According to PBEsol, FeCo5Al3Si3 [No. 44] has an energy of mixing from Co2AlSi and Fe2AlSi in the Fm-3m structure of -5.088 meV/atom, a Poisson's ratio (Hill average) of 0.297, a longitudinal speed of sound in a polycrystal of 7.397 km/s, a transverse speed of sound in a polycrystal of 3.978 km/s and an elastic Debye temperature of 599.8 K.